## melt-quenched amorphous Si0.69La0.31O1.845
r2SCAN results
remark: a learned potential made the glass
ΔE_form: -3.168 eV per atom

## melt-quenched amorphous Si0.49Al0.27Sc0.15Ti0.09O1.79
r2SCAN results
remark: a learned potential made the glass
ΔE_form: -3.081 eV per atom

## amorphous Si69Al24Sc7 oxynitride with 33% N
r2SCAN results
remark: a learned potential made the glass
ΔE_form: -2.308 eV per atom

## melt-quenched amorphous SiAlScYOxNy (Si:Al:Sc:Y = 43:23:23:11, O:N = 74:26)
r2SCAN results
remark: a learned potential made the glass
ΔE_form: -2.707 eV per atom